Calculated properties

formula & symmetry & method & result & lab value \\
\hline
intermetallic Sr₃Au₈ & No. 71 & the RPA on formation and cohesion (on r2SCAN's orbitals) & ΔE_f^RPA -0.56 eV atom⁻¹; atomisation energy per atom within the random phase approximation (RPA) 3.37 eV atom⁻¹ & - \\
hexagonal tripotassium antimonide & - & the RPA on formation and cohesion (on r2SCAN's orbitals) & ΔE_f^RPA -0.518 eV atom⁻¹ & formation enthalpy -45 kcal/mol (Na3Bi type, 298 K) \\